{"formula": "monoclinic ZrO2", "sg": "P21/c", "case": "defect pair of Si at the Zr position and Si at the Zr position, charge +1, spin 1/2, about C1 symmetry, nucleus: Zr with 7 O at 2.04 to 2.37 Å, 2.16 Å from the atom with the most spin", "xc": "PBEsol on HSE06 geometries", "e²qQ/h (⁹¹Zr) [MHz]": 28.6, "Voronoi atomic spin population ρ [electrons]": -0.004}